Simulation summary

DFT-LDA gives Tl2CdGeS4 [I-42m] a me* of 0.40 m₀.
DFT (PBEsol) gives monoclinic Al2MgSe3S [Cm] a shear modulus (VRH average) of 18.48 GPa, a VRH Young's modulus of 48.02 GPa, a maximum phonon frequency at Γ (simulation cell) of 437.1 cm⁻¹, a mixing energy relative to MgAl2Se4 and MgAl2S4 in the I-42m structure of 3.884 meV atom⁻¹, a νH of 0.300 and a polycrystalline P-wave velocity of 4.330 km s⁻¹.
HSE06+D3(BJ) predicts that rhombohedral TaSnHfSe6 [R3] has a calculated VBM–CBM gap of 0.00 eV.
vdW-DF2 gives lead at the germanium position in spinel Ni2GeO4 (1 in 4) (remark: doubtful: the moment doesn't fit the electron count, so bands are partly filled on this k-mesh) a calculated energy gap between occupied and unoccupied states of 0.000 eV.
OFR2 predicts that Te substituting for Se (site 2 of 3) in a sheet of Mo2SSe3 (1 in 18) (remark: doubtful) has an ionisation energy of 5.65 eV.
HSEsol predicts that rhombohedral Al2Ga4InAs7 [R3m] has a calculated max. energy gap near EF of 0.950 eV and a calculated energy gap between occupied and unoccupied states of 0.950 eV.
PBEsol+DMFT predicts that CoNiAs [Pnma] has a max. long-lived d moment (PM state) of 0.100 Bohr magnetons and a largest equal-time local magnetic moment of any d shell of 1.366 Bohr magnetons.
HSE12 gives an atomically thin sheet of rhombohedral SiP [R3m] (2 layers) an ionisation energy of 6.13 eV.
DFT (r2SCAN) predicts that vanadium at the tantalum position in β-TaLi3O4 (1 in 4) has a substitution energy of 1.97 eV.
MACE-MPA-0 (machine-learned potential) gives the orthorhombic CuAg4(100) surface [Cmcm] (7.9 Å film) a surface energy per unit area of 0.83 J m⁻².
DFT (r2SCAN) gives monoclinic Si2S3O [C2] a Debye temperature from elastic wave velocities of 408.0 K.
DFT (r2SCAN) gives a neutral zinc vacancy (site 3 of 5) in tetragonal Zn7IrSr2 [P-4m2] (30-atom cell, from the pure elements) a ΔEf of 1.14 eV.
PET-OMat-S (machine-learned potential) predicts that trigonal Al4Nb7TiC4 [P3m1] has a B0 of 157 GPa.
HSE06+D3(BJ) predicts that a neutral selenium vacancy (site 1 of 4) in trigonal Mo3TiS4Se4 [P3m1] (36-atom cell, from the pure elements) (remark: doubtful: it includes the strain energy of another functional's geometry) has a ΔEf of 3.72 eV.
MS0 gives neutral antisite titanium on the copper sublattice in tetragonal AlCuTi4 [P4/mmm] (24-atom cell) a N(E) within ~0.4 eV of EF of 0.942 states/eV per atom.
LAK predicts that orthorhombic ordered SnGe0.5Si1.5C [Pmm2] has a N(E) within ~0.4 eV of EF of 0.205 states/eV per atom.
HSE12s predicts that gallium at the tungsten position in ω-WB2 (1 in 16) has a N(E) within ~0.4 eV of EF of 0.227 states/eV per atom.
hybrid DFT (HSE06) gives arsenic at the germanium position (next to 2 Ge, 3 Si, 3 Ti and 2 Zr) in monoclinic ordered Zr0.25Ti0.75Ge0.75Si1.25 [P2] (1 in 9) a substitution energy of -0.58 eV.
DFT-LDA gives neutral antisite scandium on the tellurium sublattice in rhombohedral Sc2SbTe [R3m] (28-atom cell, from the pure elements) (remark: doubtful: it includes the strain energy of another functional's geometry) a ΔEf of 4.53 eV.
hybrid DFT (HSE06) predicts that a neutral I vacancy (3-fold site) in Zn3PBrI2 [Pm] (28-atom cell) has a mean radial shift ⟨Δr⟩ of the defect's first neighbours (negative if inward) of -0.068 Å and a max. displacement of host atoms of 0.610 Å.
DFT (PBEsol) predicts that lithium at the silicon position in monoclinic In2Si2O7 [C2/m] (1 in 6) has a total magnetization of the cell of 3 Bohr magnetons and a largest local magnetic moment (spin contribution) of 0.641 Bohr magnetons.
r²SCAN+SOC predicts that neutral antisite zinc on the aluminum sublattice in monoclinic AlZnLa [C2/m] (24-atom cell) has a N(E) within ~0.4 eV of EF of 0.474 states/eV per atom.
PBEsol+U gives NbZn15Se16 [I-43m] (remark: doubtful) a largest local magnetic moment (spin contribution) of 0.809 Bohr magnetons.
hybrid DFT (HSE06) predicts that monoclinic Zr2Sc2O7 [C2/m] has a volume of 14.7 Å³ per atom.
HSE12s gives neutral antisite titanium on the hafnium sublattice (site 2 of 2) in orthorhombic VTiHf2O8 [Pmmm] (36-atom cell) a calculated energy gap between occupied and unoccupied states of 3.045 eV, a total magnetization of the cell of 3 Bohr magnetons and a largest local magnetic moment (spin contribution) of 0.921 Bohr magnetons.
DFT-LDA gives bismuth at the sulfur position (site 3 of 4) in monoclinic PtHf3S8 [C2/m] (1 in 24) (remark: doubtful: it includes the strain energy of another functional's geometry) a substitution energy of 2.41 eV.
r²SCAN+D3(BJ) gives a sheet of PoBiBr [P3m1] (3 layers) a cleavage energy Ecl of 0.50 J m⁻².
hybrid DFT (HSE06) gives a neutral hafnium vacancy in hexagonal Zr5HfN6 [P-6m2] (48-atom cell, from the pure elements) (remark: doubtful: it includes the strain energy of another functional's geometry) a ΔEf of 4.34 eV.
SevenNet-l3i5 (machine-learned potential) gives the triclinic KBr3(001) surface [P-1] (7.0 Å film) a surface energy per unit area of 0.06 J m⁻².
r²SCAN+D3(BJ)-ATM predicts that the (010) surface of CuP4 [P21/c] (7.3 Å film) has a calculated VBM–CBM gap of 0.00 eV.
r²SCAN+rVV10 predicts that tetragonal FeHf4Si [P4/mcc] has a ΔHf of -0.34 eV atom⁻¹.
hybrid DFT (HSE06) gives the orthorhombic CoFe2Mn(110) surface [Pmm2] (10.2 Å film) (remark: doubtful) a spin polarization near the Fermi level of -6.33 %.